Ti₆O₁₁(OH)₂ in #12 by r2SCAN meta-GGA => electron mass (along b) 2.5 m_e, electron mass (along a) 10 m_e